Computed values

[transition-state theory on HSE06-D3(BJ)//r²SCAN+rVV10] native copper oxide modeled as Cu2O(100) with 5.6 bridging OH nm⁻², dichlorobis(cyclopentadienyl)hafnium adsorbed, cell footprint 1.43 nm² (remark: not checked against measurements): Arrhenius activation energy Ea,des for desorption of the intact molecule, T = 250 °C = 1.34 eV, log10 of the molecular desorption rate constant in s⁻¹ at 150 °C = 2.5, log10 of the molecular desorption rate constant in s⁻¹ at 250 °C = 5.6, log10 of the molecular desorption rate constant in s⁻¹ at 350 °C = 7.6, log10 of the molecular desorption rate constant in s⁻¹ at 450 °C = 9.1